DFT results

We ran HSE06 on r2SCAN geometries on a Ga atom (bonded to 4 O at 1.82 to 1.88 Å) (the lower in coupling of 2 such) in amorphous indium-gallium oxide (1:5 In:Ga) (defect-free, quenched sample 5) (remark: such values missed their lab check; a learned potential made the glass) and found that its gallium-71 quadrupolar coupling C_Q is 14.9 MHz.
When a Ga atom (bonded to 4 O; 3.15 Å from the defect) at an O vacancy with one H 4.2 Å away (charge -1; as H on metal; the missing O was bonded to 2 In and 2 Ga; the metals nearest to the vacant site are In at 1.6 Å, Zn at 1.8 Å, Ga at 1.9 Å, Ga at 3.1 Å and Ga at 3.6 Å) in amorphous multicomponent oxide with In, Ga and Zn cations in a mole ratio of 2:3:1 is calculated with DFT (r2SCAN) (remark: such values missed their lab check; a learned potential made the glass; it may ionize in a larger cell; metals trap two of the electrons, and in HSE06 such forms are almost never as stable as charge +1), the gallium-71 quadrupolar coupling C_Q is -22.3 MHz and the EFG asymmetry parameter η is 0.43.
We ran DFT (r2SCAN) on a Ga atom (bonded to 4 O; 3.39 Å from the defect) at interstitial H (charge -1; as a hydroxyl; nearest metals Ga at 2.5 Å, Ga at 2.6 Å, In at 2.6 Å, Ga at 2.8 Å and In at 2.8 Å) in amorphous indium-gallium oxide (1:2 In:Ga) (remark: such values missed their lab check; a learned potential made the glass; metals trap two of the electrons, and in HSE06 such forms are almost never as stable as charge +1; includes a lasting rearrangement of the glass) and found that its gallium-71 quadrupolar coupling C_Q is -8.9 MHz and its EFG asymmetry parameter η is 0.51.
We ran HSE06 on r2SCAN geometries on a Ga atom (bonded to 5 O; 2.81 Å from the defect) at an O vacancy holding one H (charge -1; as H on metal; the missing O was bonded to 3 Ga; nearest metals Ga at 1.4 Å, Ga at 1.7 Å, Ga at 2.1 Å, Ga at 3.1 Å and Ga at 3.5 Å) in a-Ga₂O₃ (remark: such values missed their lab check; a learned potential made the glass; metals trap two of the electrons) and found that its gallium-71 quadrupolar coupling C_Q is 20.8 MHz.
We ran DFT (r2SCAN) on a Ga atom (bonded to 5 O; 4.00 Å from the defect) at interstitial H (charge -1; as H on metal; nearest metals Zn at 1.6 Å, Ga at 2.1 Å, Ga at 2.4 Å, Zn at 3.0 Å and Zn at 3.1 Å) in amorphous Ga-Zn oxide (Ga:Zn = 1:1) (remark: such values missed their lab check; a learned potential made the glass; usually not the lowest form at this charge) and found that its gallium-71 quadrupolar coupling C_Q is -2.1 MHz and its EFG asymmetry parameter η is 0.41.
We ran LAK on r2SCAN geometries on a Ga atom (bonded to 5 O; 3.21 Å from the defect) at an O vacancy holding two H (charge +2; as one H on metal and a hydroxyl; the missing O was bonded to 1 In, 1 Ga and 1 Zn; nearest metals Ga at 2.1 Å, Zn at 2.2 Å, In at 2.7 Å, Ga at 2.8 Å and Zn at 3.1 Å) in amorphous In-Ga-Zn oxide (In:Ga:Zn = 1:4:1) (remark: such values missed their lab check; a learned potential made the glass) and found that its gallium-71 quadrupolar coupling C_Q is 20.8 MHz.
When a Ga atom (with a share of the trapped electrons; neighbours O at 1.85, 1.85 and 1.89 Å; nearest metal Ga at 2.38 Å; 4.75 Å from the defect) at interstitial H (charge -1; as a hydroxyl; nearest metals Ga at 2.4 Å, Zn at 2.5 Å, Ga at 2.7 Å, Zn at 2.8 Å and Ga at 2.9 Å) in amorphous gallium-zinc oxide (2:1 Ga:Zn) is calculated with DFT (r2SCAN) (remark: such values missed their lab check; a learned potential made the glass; metals trap two of the electrons; includes a lasting rearrangement of the glass), the gallium-71 quadrupolar coupling C_Q is 16.0 MHz and the EFG asymmetry parameter η is 0.65.
We ran LAK on r2SCAN geometries on a Ga atom (bonded to 5 O; 3.25 Å from the defect) at interstitial H (charge -1; as H on metal; nearest metals Ga at 1.6 Å, Zn at 2.2 Å, Zn at 2.8 Å, Ga at 2.9 Å and Ga at 3.0 Å) in amorphous gallium-zinc oxide (5:1 Ga:Zn) (remark: such values missed their lab check; a learned potential made the glass; usually not the lowest form at this charge) and found that its gallium-71 quadrupolar coupling C_Q is 20.4 MHz.
We ran HSE06 on r2SCAN geometries on a Ga atom (neighbours O at 1.86, 1.87, 1.91 and 2.19 Å; H at 1.66 Å; nearest metal Zn at 3.03 Å; 1.66 Å from the defect) at an O vacancy holding one H (charge -1; as H on metal; the missing O was bonded to 2 In and 1 Zn; nearest metals In at 1.8 Å, In at 1.9 Å, Zn at 2.2 Å, Ga at 2.8 Å and Ga at 3.0 Å) in a-InGaZnO₄ (remark: such values missed their lab check; a learned potential made the glass; the structure isn't a minimum in HSE06; it may ionize in a larger cell; metals trap two of the electrons, and in HSE06 such forms are almost never as stable as charge +1; the sign means little, as η is near 1) and found that its gallium-71 quadrupolar coupling C_Q is 10.5 MHz and its EFG asymmetry parameter η is 0.97.
When a Ga atom (bonded to 4 O at 1.80 to 1.86 Å) in amorphous multicomponent oxide with In, Ga and Zn cations in a mole ratio of 2:1:2 (defect-free, quenched sample 6) is calculated with DFT (r2SCAN) (remark: such values missed their lab check; a learned potential made the glass), the gallium-71 quadrupolar coupling C_Q is -16.0 MHz and the EFG asymmetry parameter η is 0.82.
We ran HSE06 on r2SCAN geometries on a Ga atom (bonded to 4 O; 3.68 Å from the defect) at interstitial H (charge +1; as a hydroxyl; nearest metals Zn at 2.4 Å, Zn at 2.6 Å, Zn at 3.1 Å, Ga at 3.1 Å and Zn at 3.1 Å) in amorphous gallium-zinc oxide (1:5 Ga:Zn) (remark: such values missed their lab check; a learned potential made the glass) and found that its gallium-71 quadrupolar coupling C_Q is -13.3 MHz.
We ran DFT (r2SCAN) on a Ga atom (bonded to 4 O at 1.82 to 1.89 Å) in amorphous indium-gallium oxide (3:1 In:Ga) (defect-free, quenched sample 7) (remark: such values missed their lab check; a learned potential made the glass; the sign means little, as η is near 1) and found that its gallium-71 quadrupolar coupling C_Q is -12.7 MHz and its EFG asymmetry parameter η is 0.97.
We ran DFT (r2SCAN) on a Ga atom (bonded to 4 O and 1 H; to 4 O without the defect; 1.92 Å from the defect) at an O vacancy holding two H (charge +2; as one H on metal and a hydroxyl; the missing O was bonded to 2 Ga and 1 Zn; nearest metals Ga at 1.9 Å, Ga at 1.9 Å, Ga at 2.9 Å, Zn at 3.0 Å and Zn at 3.3 Å) in amorphous Ga-Zn oxide (Ga:Zn = 1:2) (remark: such values missed their lab check; a learned potential made the glass) and found that its gallium-71 quadrupolar coupling C_Q is -8.1 MHz and its EFG asymmetry parameter η is 0.66.
We ran DFT (r2SCAN) on a Ga atom (bonded to 5 O at 1.82 to 2.06 Å) in amorphous multicomponent oxide with In, Ga and Zn cations in a mole ratio of 3:2:1 (defect-free, quenched sample 4) (remark: such values missed their lab check; a learned potential made the glass) and found that its gallium-71 quadrupolar coupling C_Q is -14.0 MHz and its EFG asymmetry parameter η is 0.69.